- Sc5O7 in C2/m: r2SCAN net magnetic moment 0.00 μB/atom
- TiSi2C3 in R3m: HSE06 net magnetic moment 0.00 μB/atom
- Na3AgAu2Se3 in Pnma: r2SCANh net magnetic moment 0.00 μB/atom
- full-Heusler Li2TlBi: r2SCAN+rVV10 net magnetic moment 0.00 μB/atom
- V2B2N2(BF4)F3 in P312: r2SCAN+U+rVV10 (remark: the magnetic order is undecided) net magnetic moment 0.21 μB/atom
- Cd2Te3O8 in C2: r2SCAN net magnetic moment 0.00 μB/atom
- Al4O2(BO4)(BO3) in Cmc21: HSE06 net magnetic moment 0.00 μB/atom
- Mg7SiN6 in Ibam: r2SCAN net magnetic moment 0.00 μB/atom
- InAsS4 in I-4: r2SCAN net magnetic moment 0.00 μB/atom
- MgAl2Ge2 in P-3m1: r2SCAN+rVV10 net magnetic moment 0.00 μB/atom
- CaBeGe in P63/mmc: PBEsol net magnetic moment 0.00 μB/atom
- Pd4Pt16As5Se11 in P1: r2SCAN net magnetic moment 0.00 μB/atom
- GeRuTe in Pmn21: optB86b-vdW net magnetic moment 0.00 μB/atom
- ReB2-type osmium diboride: r2SCAN net magnetic moment 0.00 μB/atom
- LiAl2B4N in R-3m: r2SCAN net magnetic moment 0.00 μB/atom
- Y3SnN4 in Pm-3m: r2SCAN net magnetic moment 0.00 μB/atom
- Lu2Sn2O7 in Fd-3m: HSE06 net magnetic moment 0.00 μB/atom
- Hg2Zn3S5 in C2: r2SCANh net magnetic moment 0.00 μB/atom
- Zn2CoO3 in Imm2: r2SCAN net magnetic moment 0.00 μB/atom
- AuCu3-type YbSn3: r2SCAN net magnetic moment 0.00 μB/atom
- Zn2Sn5As8 in P-42m: r2SCAN+rVV10 net magnetic moment 0.00 μB/atom
- InGaAl5Sb5As2 in P1: r2SCAN net magnetic moment 0.00 μB/atom
- TaSi in Pnma: r2SCAN net magnetic moment 0.00 μB/atom
- PtAg in P-6m2: r2SCAN net magnetic moment 0.00 μB/atom
- K2Hf3O6(O2) in P21/m: HSE06 net magnetic moment 0.00 μB/atom
- CaLa3Rh4O14 in Pmma: r2SCAN (remark: the magnetic order is undecided) net magnetic moment 0.00 μB/atom
- ZnGe(BO3)2 in R-3: r2SCAN net magnetic moment 0.00 μB/atom
- Li6BeO4 in P42/nmc: r2SCAN net magnetic moment 0.00 μB/atom
- WMn2P12 in C2/c: r2SCAN net magnetic moment 0.00 μB/atom
- YOs2Ge2 in I4/mmm: PBEsol net magnetic moment 0.00 μB/atom
- HfTaN in P3m1: r2SCAN net magnetic moment 0.00 μB/atom
- Gd3LuGe4O14 in R-3m: r2SCAN (remark: the magnetic order is undecided) net magnetic moment 0.32 μB/atom